First-principles data

r2SCAN+rVV10 with HSE06 band edges gives cubic Li2Te(111) contacted by B1 ErAs(100) (remark: this method failed a lab check: a barrier's change between two metals on one substrate; 4f levels left out) an electron barrier height of 1.69 eV and a hole barrier height of 1.23 eV.

r2SCAN with HSE06 band edges predicts that Ge(111) contacted by IrGe has an electron barrier height of 0.69 eV and a hole barrier height of -0.04 eV.